Simulation summary

Task: estimate the DFT-PBE result for Zr2ZnB2 [P-6m2].
Answer: formation energy -0.63 eV atom⁻¹